Computed values

zinc beryllium sulfide (ZnBeS₂) in Pna2₁, orthorhombic by HSE06 => high-frequency dielectric constant 5.07, optical index n 2.25, linear birefringence 0.032, electronic zero-frequency reflectivity R(0) 0.148, electronic dipole polarizability 9.24 Å³ per formula unit
Zn₂TeS in Cm, monoclinic, holes by r2SCAN + spin-orbit coupling => Seebeck coefficient α for a doping density of 1e+18/cm³ at 900 K 645 uV/K, Seebeck coefficient α for a doping density of 1e+19/cm³ at 900 K 447 uV/K, Seebeck coefficient α for a doping density of 1e+20/cm³ at 900 K 253 uV/K, Seebeck coefficient α for a doping density of 1e+21/cm³ at 900 K 75 uV/K
KZn2(BO3)Br2 in R32, electrons by HSE06 + spin-orbit coupling => Seebeck coefficient α for a doping density of 1e+18/cm³ at 900 K -530 uV/K, Seebeck coefficient α for a doping density of 1e+19/cm³ at 900 K -334 uV/K, Seebeck coefficient α for a doping density of 1e+20/cm³ at 900 K -152 uV/K
Al₃Li₄Si₃O₁₂Cl in P4̄3n, cubic, temp. 600 K by r2SCAN => wavenumber below which vibrational modes carry 50% of the heat current 59 cm⁻¹, wavenumber below which vibrational modes carry 90% of the heat current 158 cm⁻¹
BaCdAs2O7 in P-1 by r2SCAN => √⟨u_a²⟩ of As at 298 K 0.080 Å, rms displacement of As along the b axis at 298 K 0.085 Å, root-mean-square displacement of arsenic along the c axis at 298 K 0.086 Å, √⟨u_a²⟩ of O at 298 K 0.112 Å, rms displacement of O along the b axis at 298 K 0.110 Å, root-mean-square displacement of oxygen along the c axis at 298 K 0.106 Å
EuPS₃ in P2₁/c, monoclinic by r2SCAN => average on-site IFC (Eu) 64 N/m, average on-site IFC (P) 383 N/m, average on-site IFC (S) 144 N/m
zirconium titanium telluride (ZrTiTe₄) in P2/m, monoclinic by r2SCAN => (1/ρ)(dρ/dT) at 300 K 0.35 % per K, specific electrical resistance at 77 K 30 uOhm cm, resistivity of a 8 nm nanowire along the most favorable of the three axes at 300 K 140 uOhm cm, current-weighted carrier mean free path ℓ (300 K) 4.2 nm, Drude relaxation time at 300 K 9.4 fs, κe (Wiedemann–Franz, 300 K) 4.8 W m-1 K-1
Ga2Al2GeO8 in C2/m, at 600 K by r2SCAN => median mean free path of heat carriers 28 nm, median speed of heat-carrying phonons 4.1 km s⁻¹, thermal-conductivity-weighted median phonon lifetime 6.4 ps